Compound  Symmetry  Case  Method  Result
Pd2B  Pnnm  Mg substituting for Pd, 1 in 16  DFT-PBEsol  density of states within about 0.4 eV of the Fermi level 0.250 states/eV per atom
BiTiHf  Pnma  -  r2SCAN+SOC  density of states within about 0.4 eV of the Fermi level 0.731 states/eV per atom
Sr2CuO2Cl2  I4/mmm  neutral Sr vacancy, 35-atom cell  DFT-PBEsol  density of states within about 0.4 eV of the Fermi level 0.281 states/eV per atom
GaAl5Mn2  Cmmm  -  DFT-r2SCAN  density of states within about 0.4 eV of the Fermi level 0.309 states/eV per atom; spin polarisation near the Fermi level 30.63 %; shear modulus (Hill average) 78.28 GPa; Young's modulus (Hill average) 189.2 GPa; largest spin moment on one atom 2.375 μB; energy of mixing from MnAl3 and MnGa3 in the I4/mmm structure 0.117 meV/atom